DFT results

Calculations on Cu6Nb2PtTi (No. 99) with r²SCAN yield a density of 9.830 g/cm³, a mean distance to the nearest neighbour of 2.573 Å, a lattice constant a of 2.768 Å, a lattice constant c of 17.86 Å and a mean distance from the Pt site to its 14 nearest neighbours of 2.833 Å.
Calculations on TlSbSe2 (R-3m) with GGA-PBEsol yield a density of 7.302 g/cm³, a mean distance to the nearest neighbour of 2.956 Å, a lattice constant a of 4.150 Å, a lattice constant c of 22.14 Å and a mean distance from the Tl site to its 6 nearest neighbours of 3.179 Å.